At the r²SCAN shifted to the HSE06 gap level, Ba₃CaLa₂Cu₆O₁₃ (Cm, monoclinic) shows a calculated absorption threshold measured from the band-gap energy of 0.16 eV, an optical absorption edge at 10 μm⁻¹ (direct transitions only) of 3.15 eV, a linear absorption coefficient (direct transitions, 589 nm) of 0.00 per μm and an ideal solar conversion efficiency of a 0.5 micron thick PV cell without phonon-assisted absorption of 9.4 %.

According to r²SCAN+U+rVV10 shifted to the HSE06 gap, MgNiCo5O12 (P1) has a calculated absorption threshold measured from the band-gap energy of 0.07 eV, an optical absorption edge at 10 μm⁻¹ (direct transitions only) of 2.70 eV, a linear absorption coefficient (direct transitions, 589 nm) of 0.00 per μm and an ideal solar conversion efficiency of a 0.5 micron thick PV cell without phonon-assisted absorption of 12.3 %.